Computed values

Crystal & Symmetry & System & Functional & Remark & Result & measured \\
\hline
rhombohedral Cl6 Li2 Rb1 Y1 & No. 148 & neutral Li self-interstitial, 40 atoms per supercell & DFT (PBEsol) & - & total magnetic moment per cell 1 μ_B; largest atomic spin magnetic moment 0.123 μ_B & - \\
chalcopyrite ZnSnP2 & I-42d & Bi substituting for P, 25% Bi & DD-RSH-CAM & - & calculated maximum gap around the Fermi energy 0.659 eV; calculated E$_{LUMO}$ − E$_{HOMO}$ 0.659 eV & undoped ZnSnP2 (I-42d): band gap 1.45 eV (298 K) \\
cubic Cu1 Ga1 Ge1 & No. 216 & (110)-oriented surface, film thickness 6.1 Å & HSE06 hybrid DFT & - & calculated band gap 0.00 eV & - \\
tetragonal Bi2 Pd9 Pt1 & No. 123 & neutral Bi self-interstitial, 24-site supercell, all Δμ = 0 relative to the elemental phases & r2SCAN+SOC & doubtful: it includes the strain energy of another functional's geometry & formation energy E$_{f}$ 3.19 eV & - \\
tetragonal Nb1 Ru3 Ta2 & No. 123 & (110)-oriented surface, film thickness 4.3 Å & DFT (PBEsol) & - & E$_{surf}$ 2.59 J m-2 & - \\
orthorhombic Ga1 In1 N4 Sc2 & No. 47 & - & DSH & - & calculated maximum gap around the Fermi energy 1.498 eV; calculated E$_{LUMO}$ − E$_{HOMO}$ 1.498 eV & - \\
tetragonal Fe1 In2 S4 & No. 121 & (101)-oriented surface, film thickness 4.9 Å & r2SCAN meta-GGA & doubtful: it includes the strain energy of another functional's geometry & E$_{surf}$ 0.42 J m-2 & - \\
monoclinic As1 In6 P5 & No. 5 & - & r2SCAN+D3(BJ)-ATM & - & orientationally averaged effective hole mass (harmonic average) 0.151 mₑ & - \\
orthorhombic Pd2 Ta1 & No. 71 & Hf at the Ta position, 1 out of 9 & r2SCAN meta-GGA & - & a 2.925 Å; b-axis lattice constant 3.791 Å; lattice constant c 8.480 Å; average of the 12 shortest interatomic distances from the doping site 2.832 Å; volumetric strain based on volume per atom 0.896 % & - \\
tetragonal ordered W$_{0.125}$Mo$_{0.875}$ & No. 123 & neutral vacant W site, 32-atom supercell, W-rich conditions & mBEEF & doubtful: it includes the strain energy of another functional's geometry & formation energy E$_{f}$ 3.30 eV & - \\
monoclinic As2 In7 Sb5 & No. 12 & neutral Sb on the As site, 42-site supercell, all Δμ = 0 relative to the elemental phases & HSE06 hybrid DFT & doubtful: it includes the strain energy of another functional's geometry & formation energy E$_{f}$ 0.16 eV & - \\
cubic O1 Ti3 Zn2 & No. 213 & Al at the Zn position, 1 out of 8 & MACE-MPA-0 (machine-learned potential) & - & substitutional energy -0.46 eV & - \\
monoclinic Sc2 Sr1 Te4 & No. 11 & Y at the Sr position, 1 out of 4 & r2SCAN+rVV10+SOC & doubtful: it includes the strain energy of another functional's geometry & substitutional energy 0.53 eV & - \\
cubic Co1 Ge1 Ni1 Zn1 & No. 216 & - & HSE06 hybrid DFT & - & density of electronic states g(E) within roughly 0.2 eV on either side of the Fermi level 0.206 states/eV per atom; spin polarisation near the Fermi level 6.93 %; largest atomic spin magnetic moment 1.647 μ_B & - \\
monoclinic Cu2 S5 Sr2 U1 & No. 12 & (010)-oriented surface, film thickness 3.9 Å & MACE-MPA-0 (machine-learned potential) & - & E$_{surf}$ 0.53 J m-2 & - \\
monoclinic Ga2 Ir1 Sr2 & No. 12 & - & r2SCAN meta-GGA & - & elastic-constant Debye temperature T$_{D}$ 184.5 K & - \\
Ta2NbN3 & P-6 & Zr substituting for Ta (3-fold site), 1 in 12 & PET-OMat-S (machine-learned potential) & - & substitutional energy -0.64 eV & - \\
tetragonal Ga2 Ti1 & No. 141 & - & vdW-DF-cx & doubtful: it includes the strain energy of another functional's geometry & ΔH$_{f}$ -0.47 eV atom⁻¹ & - \\
MnPbTeO6 & P312 & F substituting for O, 16.7% F & vdW-DF-cx+U & not the ground state & calculated maximum gap around the Fermi energy 1.272 eV; calculated E$_{LUMO}$ − E$_{HOMO}$ 1.272 eV & - \\
Ga3Al3P2As4 & Pm & Si substituting for As (site 4 of 4), 1 in 8 & r2SCAN meta-GGA & doubtful: the k-mesh, or the interpolation on it, may be too coarse & a 5.669 Å; b-axis lattice constant 3.903 Å; average of the 4 shortest interatomic distances from the doping site 2.419 Å & - \\
orthorhombic Cd1 Hg4 Se1 Te4 & No. 44 & (010)-oriented surface, film thickness 6.8 Å & DFT (PBEsol) & - & E$_{surf}$ 0.22 J m-2 & - \\
monoclinic Ag2 Au5 Mg1 & No. 12 & - & r2SCAN meta-GGA & - & a 5.763 Å; b-axis lattice constant 5.768 Å; lattice constant c 8.806 Å & - \\
cubic Os1 Si1 & No. 221 & neutral vacant Si site, 32 atoms per supercell & r2SCAN meta-GGA & - & mean outward NN displacement Δr around the defect 0.053 Å; maximum host-atom displacement Δr$_{max}$ 0.088 Å & - \\
RhNi3Cu3 & Cm & - & r2SCAN meta-GGA & - & volume per atom 11.6 Å³ per atom & - \\